{"compound": "Zn3In2Te6", "space_group": "R3", "method": "r2SCAN+rVV10", "K [GPa]": 37.2}
{"compound": "B3AsO6", "space_group": "C2", "method": "DFT (r2SCAN)", "K [GPa]": 40.8}
{"compound": "CaNi4In", "space_group": "F-43m", "method": "DFT (r2SCAN)", "K [GPa]": 123}
{"compound": "Ti8Al", "space_group": "I4/mmm", "method": "DFT (r2SCAN)", "K [GPa]": 99.6}